First-principles data

## Ag<sub>2</sub>TeI<sub>4</sub>(100) surface (space group I4/m, #87), slab thickness = 16.0 Å
LDA results
calculated minimum direct band gap: 1.025 eV

## CsLiMgS<sub>2</sub>(100) surface (space group I-4m2, #119), slab thickness = 6.2 Å
r²SCAN results
calculated minimum direct band gap: 2.128 eV

## Tl<sub>6</sub>SePo<sub>2</sub>(001) surface (space group C2/m, #12), slab thickness = 8.2 Å
HSE12s results
calculated minimum direct band gap: 0.857 eV

## Ga2Al3P5 (space group C2)
PBEsol+D3(BJ) results
calculated minimum direct band gap: 1.979 eV

## CdHgS2 (space group P-4m2)
GGA-PBEsol results
calculated minimum direct band gap: 0.164 eV

## Hf3S4Se2 (space group P31m), sheet, 2 layers
LDA (VWN) results
calculated minimum direct band gap: 1.430 eV

## GaAlNSb (space group Cc, #9)
HISS+SOC results
calculated minimum direct band gap: 1.912 eV

## Li2TlAsS4 (space group I-42m)
r²SCAN results
calculated minimum direct band gap: 1.801 eV